Ni3PdGeSi3 (Pm), cell parameters taken from Pt3PdGeSi3
functional: DFT-LDA
near-Fermi-level density of states (DOS, window half-width ≈ 0.2 eV): 0.324 states/eV per atom

CoTi (Pm-3m)
functional: GGA-PBEsol
cell volume per atom: 12.7 A^3/atom

nickel disilicide (Fm-3m), uniaxial strain ∥ [001]: +1.2%
functional: GGA-PBE
near-Fermi-level density of states (DOS, window half-width ≈ 0.2 eV): 0.305 states/eV per atom
average electron speed at the Fermi level: 6.814 10⁵ m/s
strain energy per atom: 0.470 meV per atom
uniaxial stress (tension positive): 0.940 GPa

ordered K0.5Li0.5O4I (R-3m), P = 2.5 GPa
functional: GGA-PBE
calculated band-gap energy: 1.37 eV

CuAu-type In0.5Ga0.5P, uniaxial strain ∥ [110]: +1.5%
functional: GFN1-xTB (tight binding)
cell volume per atom: 24.2 A^3/atom

Ca2MgF6 (Immm)
functional: GGA-PBEsol
enthalpy of formation: -3.75 eV per atom

LiBeBi (P6_3/mmc)
functional: PET-MAD-S 1.6 (machine-learned potential)
enthalpy of formation: -0.04 eV per atom

ZrSi3O8 (P2/m)
functional: rigid-ion Morse (force field)
cell volume per atom: 9.4 A^3/atom

VMo3Te2S6 (Pm), uniaxial strain ∥ [100]: +0.8%
functional: rVV10
near-Fermi-level density of states (DOS, window half-width ≈ 0.4 eV): 0.429 states/eV per atom
strain energy per atom: 0.585 meV per atom
uniaxial stress (tension positive): 1.129 GPa

ScGe2SbTe5 (P3m1), ε_biax = +2% in the (0001) plane
functional: HSEsol
calculated band-gap energy: 0.60 eV

ZnAl2CGe (P3m1)
functional: GGA-PBE
remark: doubtful
cell parameter a: 3.302 angstrom
lattice parameter c: 9.135 angstrom
mean nearest-neighbor separation: 2.307 angstrom
distance from germanium to the furthest atom in its first coordination sphere: 2.985 angstrom

MgCdZnTe3 (P3m1), ε_biax = +1% in the (0001) plane
functional: SevenNet-l3i5 (machine-learned potential)
cell volume per atom: 33.9 A^3/atom